{"formula": "C5H5NO3S", "sg": "#14", "case": "pressurized to 4 GPa", "xc": "LDA", "theoretical bandgap [eV]": 2.72}
{"formula": "C8H6S2", "sg": "#14", "case": "uniaxial [001] strain of +0.75%", "xc": "HSE06+D3", "distance from hydrogen to the furthest atom in its first coordination sphere [Å]": 1.082, "average strain perpendicular to the loading direction [%]": -0.345}